Computed values

At the r2SCAN meta-GGA level, cubic NbRh3 (Pm-3m, #221) shows a bulk modulus B_0 of 275 GPa.
According to r2SCAN meta-GGA, Ti2BN (I41/amd) has a bulk modulus B_0 of 239 GPa.
According to r2SCAN meta-GGA, Ga3Al5O12 (C2/m) has a bulk modulus B_0 of 207 GPa.
At the r2SCAN meta-GGA level, monoclinic W4O11 (P2/c, #13) shows a bulk modulus B_0 of 100 GPa.
At the r2SCAN meta-GGA level, monoclinic Ca4Pd4GeSb (C2/m, #12) shows a bulk modulus B_0 of 74 GPa.
At the r2SCAN+U level, monoclinic dibarium titanate (P2_1/c, #14) shows a bulk modulus B_0 of 70 GPa.
According to r2SCAN meta-GGA, rhombohedral Na3LiMo6Se8 (R-3, #148) has a bulk modulus B_0 of 47 GPa.
At the r2SCAN+rVV10 level, hexagonal Pt2BiSb (P-6m2, #187) shows a bulk modulus B_0 of 134 GPa.
According to r2SCAN+rVV10, orthorhombic SrPdO3 (Cmcm, #63) has a bulk modulus B_0 of 158 GPa.
At the r2SCAN meta-GGA level, Sc6Ni15Si7 (R-3m) shows a bulk modulus B_0 of 166 GPa.
According to r2SCAN+U, triclinic LiMn2(PO4)2·2H2O (P1, #1) has a bulk modulus B_0 of 65 GPa.
At the r2SCAN meta-GGA level, La3Pd2 (R-3) shows a bulk modulus B_0 of 53 GPa.